Computed values

crystal & case & method & remark & result \\
\hline
am-InGaZnO$_4$ & O vacancy (charge +1; the missing O was bonded to 2 In, 1 Ga and 1 Zn; nearest metals Zn at 2.2 Å, In at 2.3 Å, In at 2.3 Å, Ga at 2.5 Å and Zn at 3.3 Å) & HSE06 on r2SCAN geometries & not checked against measurements; a learned potential made the glass; the structure isn't a minimum in HSE06; it may ionize in a larger cell; this form is never the stable one in HSE06 & rms EPR linewidth ΔB$_{rms}$ (whole pattern, In, Ga and H hyperfine structure) 525.4 mT; residual In, Ga and H hyperfine-induced ESR width without the dominant nucleus (SD of the full spectrum about its centre) 16.0 mT; participation ratio (PR) of the spin density as a fraction of a roughly 170-atom cell 0.032 \\
an adlayer of CHC on Ru(10-15) & 1.35 nm² cell & rev-vdW-DF2 & the surface itself rearranges & WF at 11.1 per nm² 3.98 eV; average Bader charge per adsorbate at a coverage of 11.1 nm⁻² -0.56 e \\
bare (0001) surface of α-Al$_2$O$_3$ & C atom (bonded to 2 H, C and Al; C-C 1.54 Å, C-Al 1.99 Å) of intact adsorbed AlEt3, at a coverage of 0.73/nm² & r2SCAN ΔSCF on r2SCAN+rVV10 geometries & not checked against measurements; at best metastable, as a reacted form is lower & binding-energy shift ΔE$_B$ of the C 1s level relative to C with 2 H, C and Al as neighbors in gaseous Et3Al -0.72 eV; initial-state part of the C 1s shift (relative to C bonded to 2 H, C and Al in gaseous AlEt3) 0.15 eV; final-state (screening) part of the C 1s shift (relative to C bonded to 2 H, C and Al in gaseous AlEt3) -0.87 eV \\
boron at a Σ7 (321)[-111] symmetrical tilt grain boundary in body-centered cubic molybdenum & interstitially segregated, 5.38 solute atoms per square nanometre & LAK + Landauer transport & the same calculation in r2SCAN missed its lab check on pure metals' clean boundaries; the solute changed the boundary's structure; may not be converged & segregation-induced change in GB specific resistance 0.166 fΩ m²; specific resistance 0.967 fΩ m²; average reflection probability R 52.6 %; areal Landauer conductance 0.5435 ×10¹⁵ S/m² \\